DFT results

LDA gives the (11-20) BaRhCu<sub>2</sub> surface in R3m, rhombohedral (6.4 Å thick layer) a D(E) averaged from about 0.2 eV below to about 0.2 eV above E<sub>F</sub> of 0.540 states/eV per atom.
r2SCAN predicts that a substitutional Li impurity at the Cu site in Cu3Au-type PtCu<sub>3</sub> (substitution level 1/24) has a D(E) averaged from about 0.4 eV below to about 0.4 eV above E<sub>F</sub> of 0.443 states/eV per atom.
r²SCAN-L gives a substitutional Ti impurity at the vanadium site in V<sub>2</sub>MoMn in Fm-3m, cubic (x_Ti = 12.5%) a D(E) averaged from about 0.4 eV below to about 0.4 eV above E<sub>F</sub> of 0.786 states/eV per atom.
r2SCAN gives a neutral vacancy on the S sublattice in a sheet of GeS (germanium(II) sulfide) (supercell of 32 atoms) a distance between the outermost atomic planes of 1.371 angstrom, an average displacement of first-nearest-neighbor atoms away from the defect site of -0.306 angstrom and a largest displacement magnitude among host-lattice atoms of 0.315 angstrom.
HSE06 gives Sb<sub>3</sub>Te<sub>2</sub>Se<sub>2</sub> in C2/m, monoclinic a D(E) averaged from about 0.4 eV below to about 0.4 eV above E<sub>F</sub> of 0.326 states/eV per atom.
r2SCAN predicts that In<sub>2</sub>GaSb<sub>3</sub> in C2/m, monoclinic (remark: doubtful: it relaxed to a cell whose proportions differ from the given one's by over 8%) has a bulk modulus K of 41 GPa.
HSE06 gives SnZnHg<sub>2</sub>S<sub>4</sub> in P-42m, tetragonal a m<sub>e</sub>* of 0.40 m₀.
PBEsol predicts that YInGaN3 in P21 has a volume per atom of 14.5 Å³ per atom.
PBEsol gives Mg<sub>2</sub>MnPd<sub>3</sub> in P-3m1, trigonal (remark: not the ground state) a net magnetization of 0.72 Bohr magnetons per atom.
r²SCAN+rVV10 predicts that Ti<sub>2</sub>CoGa in P4/mmm, tetragonal has a volume per atom of 14.0 Å³ per atom.
r2SCAN predicts that a neutral Se-on-S antisite (site 1 of 2) in Zn6S5Se in P31m (36-atom cell) has an average displacement of first-nearest-neighbor atoms away from the defect site of 0.085 angstrom and a largest displacement magnitude among host-lattice atoms of 0.088 angstrom.
r2SCAN predicts that the (010) BaCa<sub>3</sub>Ge<sub>2</sub> surface in Pmc2<sub>1</sub>, orthorhombic (9.0 Å thick layer) has a surface energy σ of 0.67 J m-2.
PBEsol gives the (11-20) surface of LiSnBr3 in R3c (10.8 Å film) a surface energy σ of 0.18 J m-2.
HSE06 gives the (11-20) RuCo<sub>2</sub>Ag surface in P3m1, trigonal (5.3 Å thick layer) a net magnetization of 1.40 Bohr magnetons per atom.
r²SCAN+rVV10 predicts that the (111) surface of La2NiGa6 in Fm-3m (5.1 Å film) has a D(E) averaged from about 0.2 eV below to about 0.2 eV above E<sub>F</sub> of 0.662 states/eV per atom.
r2SCAN gives a substitutional Bi impurity at the Te site in Cs<sub>2</sub>TeI<sub>4</sub> in I4/mmm, tetragonal (substitution level 1/4) a theoretical largest spacing between adjacent energy levels near the Fermi level of 1.347 eV and a theoretical E<sub>LUMO</sub> − E<sub>HOMO</sub> of 1.347 eV.
PBEsol gives a neutral vacancy on the Hf sublattice (site 2 of 3) in Hf<sub>3</sub>ZrC<sub>2</sub>S<sub>2</sub> in P3m1, trigonal (supercell of 32 atoms) a D(E) averaged from about 0.4 eV below to about 0.4 eV above E<sub>F</sub> of 0.235 states/eV per atom.
r2SCAN predicts that the (010) La<sub>6</sub>P<sub>5</sub>S surface in C2/m, monoclinic (18.9 Å thick layer) has an E<sub>vac</sub> − E<sub>F</sub> of 2.86 eV.
PBEsol gives a neutral C interstitial in TaNbC2 in P-6m2 (32-atom cell) a D(E) averaged from about 0.4 eV below to about 0.4 eV above E<sub>F</sub> of 0.353 states/eV per atom.
PET-MAD-S 1.6 (machine-learned potential) predicts that neutral N in an interstitial position in Pd<sub>2</sub>Te<sub>3</sub> in R-3, rhombohedral (40-atom supercell, Pd-rich conditions) has an E<sub>form</sub> of 2.80 eV.
r2SCAN predicts that a neutral Ga-on-Br antisite (site 1 of 2) in AgGaBr2I2 in P1 (30-atom cell) has a theoretical largest spacing between adjacent energy levels near the Fermi level of 2.067 eV and a theoretical E<sub>LUMO</sub> − E<sub>HOMO</sub> of 2.067 eV.
TM predicts that the (110) PtSi<sub>2</sub> surface in Pnnm, orthorhombic (12.3 Å thick layer) has an E<sub>vac</sub> − E<sub>F</sub> of 4.59 eV.
r2SCAN gives Hf3InN2 in P63/mmc a length of lattice vector a of 3.200 angstrom and a lattice constant c of 20.27 angstrom.
HSE06 gives a substitutional Al impurity at the Co site (8-fold site) in Co<sub>5</sub>Si<sub>3</sub> in P6<sub>3</sub>/mcm, hexagonal (substitution level 1/20) (remark: doubtful) an energy of substitution of 1.42 eV.